Simulation summary

Q: What does r²SCAN+rVV10//rev-vdW-DF2 give for the reaction SiH(CH3)3* → SiH(CH3)2* + CH3* on Ir(111) precovered with 3.1 acac per nm² (1.61 nm² cell, acac: acetylacetonate) (remark: the same calculation in rev-vdW-DF2 missed its lab check on clean surfaces' barriers; the layer has a lower arrangement that the search missed; the layer rearranges into a lower form than its reference; the search may have missed a lower arrangement of the layer; the barrier may be too low, as DFT didn't follow the whole path)?
A: The forward barrier Ea,fwd, referenced to the adsorbed reactant is 2.62 eV and the apparent activation barrier, referenced to the gas-phase reactant is 2.22 eV.

Task: estimate the CCSD(T)//ωB97X-D3(BJ) result for the vapor-phase ligand metathesis of NbCl5 with GeH4 giving NbHCl4 and GeH3Cl (remark: not checked against measurements).
Answer: ΔrH(298 K) 38.0 kJ/mol

Task: estimate the HSE06 ΔSCF on r²SCAN+rVV10 geometries result for a Cl atom (in ClF, which has no bond to the surface; bonded to F; accepting 2 H bonds from N) of reacted ClF3 (split into ClF2 (with no bond to the surface) and F (on H)) on AlN(0001) with NH2 (θ = 3/4) and NH3 (θ = 1/4) coadsorbed on separate top-layer Al atoms (surface coverage 1.00 nm⁻²) (remark: its lab check passed, but had no case like this; the slab has an unscreened polarization field; the slab's own field lowers the top's lines by roughly 0.55 eV against the substrate's; other products may be lower; less sure, as electrons probably drifted into a level that the hole pulls down).
Answer: Cl 2p3/2 binding energy (referenced to the vacuum level of the adsorbate-free surface, calibrated to one measured line) 204.59 eV

Q: What does optB88-vdW//rev-vdW-DF2 give for the elementary step H2* → 2H* on Rh(211) with an O precoverage of 7.5 × 10¹⁴ atoms/cm² (slab area 1.07 × 10⁻¹⁴ cm² per cell) (remark: the same calculation in rev-vdW-DF2 missed its lab check on clean surfaces' barriers)?
A: The forward barrier Ea,fwd, referenced to the adsorbed reactant is 0.05 eV, the reverse barrier referenced to the products adsorbed separately is 0.31 eV and the change in apparent activation energy relative to the clean surface, both measured from the gas phase is 0.31 eV.

Task: estimate the DFT-HSE06 result for the Ge_{Zr}–Ge_{Zr} center in monoclinic zirconium(IV) oxide (charge -1, spin 1/2, about C1 symmetry, nucleus: Ge with 5 O at 1.85 to 1.97 Å, part of the defect, 4.15 Å from the atom with the most spin) (remark: this charge is never the stable one; the isotropic part lacks core polarization).
Answer: ⁷³Ge hyperfine principal value A1 (ordered by increasing magnitude) -2.57 MHz, intermediate-magnitude principal value of the ⁷³Ge hyperfine tensor -2.62 MHz and largest-magnitude principal value of the ⁷³Ge hyperfine tensor -2.79 MHz

Task: estimate the RPBE on r²SCAN geometries result for Cd_{Mo} in molybdenum in Im-3m (remark: not checked against measurements).
Answer: dissolution energy of Cd, referenced to bulk Cd 1.74 eV

Q: What does HSE06 on r²SCAN+rVV10 geometries give for Zn/Zr co-substituted wurtzite Al0.75Sc0.25N with cation-site fractions of 4.17% Zn and 4.17% Zr (zero stress, one Al32Sc12Zr2Zn2N48 special quasirandom structure (SQS)) (remark: this method missed its lab check)?
A: The computed VBM–CBM gap (counting any defect levels) is 3.92 eV.

Q: What does DFT-PBEsol give for indium mononitride in P6_3mc (hexagonal wurtzite)?
A: The lattice parameter a is 3.536 Å and the length of lattice vector c is 5.711 Å.

Q: What does HSE06 on r²SCAN geometries give for a Zn atom (bonded to 4 O; 3.41 Å from the defect) at an O vacancy (charge +2; the missing O was bonded to 2 In and 2 Zn; nearest metals Zn at 2.0 Å, In at 2.4 Å, Zn at 2.6 Å, In at 2.9 Å and Zn at 3.3 Å) in amorphous In-Zn-O with In:Zn = 1:5 (remark: such values missed their lab check; a learned potential made the glass)?
A: The ⁶⁷Zn quadrupole coupling constant (C_Q) is 22.6 MHz.

Q: What does DFT-HSE06 give for B on Si's site next to O on N's site in Si2N2O in Cmc21 (charge +1, spin 1/2, about C1 symmetry, nucleus: O with 2 Si at 1.65 Å, part of the defect, 2.98 Å from the atom with the most spin)?
A: The principal component of A(¹⁷O) with the smallest absolute value is 0.08 MHz, the ¹⁷O A-tensor eigenvalue of intermediate magnitude is 1.03 MHz, the ¹⁷O HFC principal value Aii (greatest in magnitude) is 1.17 MHz and the A_iso^core(¹⁷O) is 0.06 MHz.

Q: What does transition-state theory on rev-vdW-DF2 on r²SCAN+rVV10 geometries give for one CO2 molecule in borosilicate glass with a 4:15 molar ratio of boron to silicon (model composition Si30B8O72) (remark: not checked against measurements; the glass is a bond-switching model; may hold only below about 10^4 Pa; uncertain by an order of magnitude or more; a real film may be far more permeable)?
A: The 5-cell median of log₁₀ permeability at 25 °C in the dilute limit, with permeability in mol·m/(m²·s·Pa) is -31.0.

Task: estimate the DFT-r2SCAN result for the Ag_{Zn}–V_{Zn} center in zinc-blende ZnS in F-43m (in the q = -1 charge state) (remark: such values missed their lab check, which had only other elements).
Answer: initial-state S 2p core-level binding energy shift relative to the pristine crystal for an atom 1.7 Å from the defect center 0.43 eV, initial-state EB(defective) − EB(pristine) for S 2p, averaged over 2 atoms 2.9 Å from the defect center -1.34 eV, initial-state EB(defective) − EB(pristine) for S 2p, averaged over 2 atoms 3.1 Å from the defect center -0.81 eV, initial-state EB(defective) − EB(pristine) for Zn 2p, averaged over 2 atoms 3.3 Å from the defect center -0.79 eV, initial-state S 2p core-level binding energy shift relative to the pristine crystal for an atom 3.3 Å from the defect center 0.41 eV and initial-state S 2p core-level binding energy shift relative to the pristine crystal for an atom 4.1 Å from the defect center -0.61 eV

Q: What does HSE06 on r²SCAN geometries give for an In atom (bonded to 6 O; 3.63 Å from the defect) at interstitial H (charge -1; as H on metal; nearest metals In at 1.9 Å, In at 2.0 Å, Ga at 3.2 Å, Ga at 3.2 Å and In at 3.5 Å) in amorphous In-Ga oxide (In:Ga = 1:2) (remark: such values missed their lab check, which had only other elements; a learned potential made the glass; usually not the lowest form at this charge; includes a lasting rearrangement of the glass)?
A: The ¹¹⁵In NMR quadrupolar coupling parameter C_Q is -175 MHz.

Q: What does r²SCAN on r²SCAN+rVV10 geometries give for a C atom (in C5H7O2; bonded to 3 H and C; one of 2 alike) of reacted acetylacetone (enol) (split into C5H7O2 (on La) and H (on O)) on hydroxyl-terminated hexagonal La2O3(0001) with a surface OH density of 10.0 nm⁻² (surface coverage 0.83 nm⁻²) (remark: one of several forms of this termination; the surface is metastable, as it has a lower form; other products may be lower)?
A: The ground-state partial charge on C from Bader analysis is -0.04 e and the max–min spread in initial-state C 1s chemical shifts among like atoms is 0.12 eV.

Task: estimate the HSE06-D3(BJ)//r²SCAN+rVV10 result for the etch step Cl2(g) → Cl (on a further Ge) + Cl (on a further Si), with the surface's Ge-Si parted (the first reaction of Cl2 near the Si-Ge dimer bond of (*GeH)(*Si)2SiH) on hydrogen-passivated Si0.5Ge0.5(100)-2×1 surface with a single H bonded to every dimer atom (at a site with one Si that starts bonded to H at 1.49, Si at 2.35, Si at 2.36 and Ge at 2.46 Å, 1.22 nm² cell) (remark: its k-points omit Γ, so the gap may be too wide; one random arrangement of the alloy).
Answer: computed electronic band gap of the thin slab prior to the step, with surface states included 2.07 eV, E_HOMO − E_vac of the slab before reaction -5.24 eV, LUMO level of the slab before the etch step (E_vac = 0) -3.17 eV, computed Eg of the thin slab at the TS, surface states included 1.27 eV and computed bandgap of the thin slab with surface states in the adsorbed-product configuration 2.09 eV

Task: estimate the r²SCAN+rVV10 result for an isolated Co adatom on 2 ML of pseudomorphic Ag on Pt(111) (remark: not checked against measurements; the slab's magnetism may be an artefact; the added element's arrangement is assumed).
Answer: lowest hopping diffusion barrier 0.038 eV

Task: estimate the ωB97M-V without VV10//ωB97X-D3(BJ) result for gaseous Se(NH2)(NEt2) (name: amido(diethylamido)selenium) (remark: not checked against measurements).
Answer: average static electronic dipole polarizability 14.4 Å3

Q: What does DFT-PBEsol give for the band of the Si-H stretch of SiH bonded to three Si (one mode per cell) at the reacting site after the step Ge2H6(g) → Ge2H5* + H* (at two bonded surface atoms (bare Si and bare Si)) on otherwise H-terminated Si(110) (computational cell 1.3 nm² in area) (remark: not checked against measurements; the product may have lower forms)?
A: The integrated IR absorption intensity per cell, polarised along the surface normal is 6.1 km/mol.

Task: estimate the harmonic transition-state theory on RPBE//rev-vdW-DF2 result for loss of the Cp ligand from surface-bound AlH2Cp, with AlH2 and Cp both left adsorbed, on Al/Ir-terminated IrAl(110) (remark: a bond is so stretched that an adsorbate may be little more than its pieces; an adsorbate's ring lies on the surface, and has nearly left its metal; the barrier may be far too high, as the path may not begin at the reactant's lowest pose).
Answer: log10 k_fwd (s⁻¹) at 200 °C -5.0, log10 k_fwd (s⁻¹) at 300 °C -1.9 and log10 k_fwd (s⁻¹) at 400 °C 0.2

Task: estimate the DFT-r2SCAN result for the C_{Al}–Ge_{Al} center in sapphire (aluminum(III) oxide) (charge 0, C3 symmetry, local vibrational mode: the only one) (remark: its lab check passed, but had no case like this).
Answer: harmonic vibrational frequency shift on substituting ¹³C for the defect's ¹²C -28.4 cm⁻¹

Q: What does DFT-HSE06 give for an N vacancy near the interface of pseudomorphic Al0.5Ga0.5N on GaN(0001) (3.5 Å into the Al0.5Ga0.5N from interface 1, the Ga face, (0001), of GaN against Al0.5Ga0.5N, at a site bonded to 2 Al + 2 Ga) (remark: one site in one model; this method missed its lab check; includes rebonding)?
A: The mass-weighted displacement ΔQ between charge states +3 and +1 is 7.0 amu^½ Å.

Q: What does r²SCAN+rVV10 give for the reaction O-AlH2(NEtMe2)* + H2O → O-AlH(OH)(NEtMe2)* + H2 (co-reactant's ligand exchange; following O-H* + AlH3(NEtMe2) → O-AlH2(NEtMe2)* + H2; the grafted Al is bonded to one O of the surface) on SiO2(101) (α-cristobalite, 4.9 single silanols/nm²) (simulation box cross-sectional area: 1.63 nm2)?
A: The saddle-point distance R(Al···O) of the bond formed in the reaction is 1.89 Å, the saddle-point distance R(H···O) of the bond formed in the reaction is 1.57 Å, the H···H distance at the TS (bond formation) is 0.88 Å, the transition-state O-H bond length, shorter of the two bonds broken is 1.02 Å, the transition-state O-H bond length, longer of the two bonds broken is 1.38 Å and the TS bond length of the scissile Al-H bond is 1.86 Å.

Task: estimate the HISS result for an As dangling bond (backed by two Ga and one Al) near the interface of Al2O3 on As-terminated GaAs(001) (1.0 Å into the GaAs from interface 2, the lower As-terminated (001) face of GaAs against Al2O3, total charge 0, reaction: As-H + H2O → As-OH + H2) (remark: one path at one site in one model; not checked against measurements).
Answer: EIS − [E(neutral passivated site) + E(H2O, gas)] -0.02 eV and EFS relative to isolated neutral passivated site + H2O(g) -0.19 eV

Q: What does G0W0@ωB97X-D3(BJ)//ωB97X-D3(BJ) give for gaseous YH(NHMe)2 (name: hydridobis(methylamido)yttrium) (remark: not checked against measurements)?
A: The binding energy of occupied level 7, counted from the highest, with levels of like energy grouped is 15.4 eV, the binding energy of occupied level 8, counted from the highest, with levels of like energy grouped is 15.8 eV, the binding energy of occupied level 9, counted from the highest, with levels of like energy grouped is 21.0 eV, the binding energy of occupied level 10, counted from the highest, with levels of like energy grouped is 26.0 eV and the binding energy of occupied level 11, counted from the highest, with levels of like energy grouped is 31.8 eV.

Q: What does r²SCAN+rVV10 give for a 4-atom Re cluster on the bare MgO(100) surface (lowest-energy non-flat-lying structure)?
A: The shortest Re-Re distance in the cluster is 2.27 Å, the minimum distance to surface O atoms is 2.04 Å, the cluster charge by Bader (QTAIM) partitioning is -0.37 e, the Hirshfeld net spin population N↑ − N↓ of the cluster is 1.7 μB and the adhesion energy of the cluster to the support, without cluster relaxation energy (positive = attractive) is 3.48 eV.

Task: estimate the harmonic transition-state theory on RPBE//rev-vdW-DF2 result for CH2C(C)O(ads) → CH2CC(ads) + O(ads) on Al/Cu-terminated η2-CuAl(001) in the b < c < a axis setting (remark: the surface itself rearranges).
Answer: log10 k_fwd (s⁻¹) at 200 °C -1.2, log10 k_fwd (s⁻¹) at 300 °C 1.4, log10 k_fwd (s⁻¹) at 400 °C 3.2 and log10 of the reverse reaction rate per site in s⁻¹ at unit coverages and 300 °C 0.4

Q: What does r²SCAN ΔSCF on r²SCAN+rVV10 geometries give for a surface O atom (bonded to H and Ta, and to Hf of the adsorbate; 0.9 Å below the adsorbate-free surface's top heavy atom) beside the adsorbed product of the step O-H* + O-Hf(NEtMe)3* → (O)2Hf(NEtMe)2* + HNEtMe (earlier: Hf(NEtMe)4 binds at O-H and loses NEtMe as HNEtMe) on amorphous Ta2O5 with 4.7 OH per nm² (coverage 0.79 per nm²) (remark: its lab check passed, but had no case like this; one small patch, and a learned potential made the glass; the surface is metastable, as it has a lower form; the product may have lower forms)?
A: The O 1s binding energy (referenced to the vacuum level of the adsorbate-free surface, calibrated to one measured line) is 536.69 eV, the O 1s core-level shift with respect to the substrate line is 1.46 eV, the initial-state component of the O 1s binding energy shift with respect to the substrate line is 0.35 eV and the final-state contribution to the O 1s core-level shift relative to the substrate peak is 1.11 eV.

Task: estimate the DFT-r2SCAN result for an H that isn't a hydroxyl's at an O vacancy holding one H (charge 0; with one electron trapped on metals) in amorphous InGaZnO4 (remark: not checked against measurements; a learned potential made the glass; such forms are almost never the stable ones; most sites may ionize in a larger cell; some sites aren't minima in HSE06; some sites ionize in HSE06; some sites have a separate and much higher structure than the next lower charge's).
Answer: A_iso, ¹H (mean, 3 sites bonded to 2 In) 81 MHz, ⟨A_iso⟩ for ¹H over the 3 sites bonded to 1 In plus 1 Ga 80 MHz, ⟨A_iso⟩ for ¹H over the 6 sites bonded to 1 In plus 1 Zn 60 MHz and A_iso, ¹H (mean, 6 sites bonded to 2 Zn) 66 MHz

Task: estimate the DFT-HSE06 result for B on C's site next to Ge on Si's site in 4H-SiC in P63mc (4H polytype, charge 0, spin 1/2, on the hexagonal site of Si and the quasi-cubic site of C, about C1 symmetry, nucleus: C with 3 Si at 1.88 to 1.89 Å and 1 Ge at 1.99 Å, 3.16 Å from the atom with the most spin).
Answer: ¹³C Fermi contact term a 14.8 MHz, dipolar part of the ¹³C hyperfine interaction, (A∥ − A_iso)/2 12.4 MHz, Voronoi atomic spin population ρ 0.115 electrons, s contribution to the site's PAW-sphere spin magnetisation 0.004 electrons and atomic p spin population ρp (PAW sphere) 0.068 electrons

Task: estimate the DFT-r2SCAN result for an O atom (bonded to 2 In and 2 Ga; 3.97 Å from the defect) at an O vacancy (charge +2; the missing O was bonded to 1 In and 2 Ga; nearest metals Ga at 1.7 Å, Ga at 2.3 Å, In at 2.5 Å, Ga at 3.0 Å and Ga at 3.2 Å) in amorphous In-Ga-O with In:Ga = 1:5 (remark: not checked against measurements; a learned potential made the glass; without the cell's charged background, about 0.2 eV higher per unit of positive charge; with the core hole its sign may differ).
Answer: initial-state oxygen 1s core-electron binding energy minus its mean value in the film without defects 1.04 eV and initial-state O 1s core-level shift (CLS) from the same atom's binding energy in the pristine structure 0.15 eV

Q: What does r²SCAN ΔSCF give for an O atom (neighbours Ga at 1.84 Å (which has 4 O), In at 2.03 Å (6 O), In at 2.08 Å (5 O); 2.5 Å from the defect) at interstitial H (charge -1; as H on metal; nearest metals In at 1.8 Å, In at 2.2 Å, In at 2.5 Å, Ga at 3.0 Å and Ga at 3.2 Å) in amorphous In-Ga-O with In:Ga = 1:1 (remark: not checked against measurements; a learned potential made the glass; usually not the lowest form at this charge; without the cell's charged background, about 0.2 eV higher per unit of positive charge)?
A: The ΔBE(O 1s) relative to the O mean in the defect-free film is 0.10 eV.

Task: estimate the LDA on r²SCAN+rVV10 geometries result for an unsupported (100) nanosheet comprising 6 cationic layers of orthorhombic Pca21-ZrO2 (polar along c, 1×2 lateral cell, bare faces, Nb–N co-doping (1 Nb for Zr, 1 N for O) per 51 Å², at the outermost cation layer) (remark: not checked against measurements).
Answer: Nb solution energy with monoclinic NbON as source and monoclinic ZrO2 as sink -0.047 eV per Nb and doping-induced shift of the dopant-side vacuum level relative to the far-side vacuum level -0.20 eV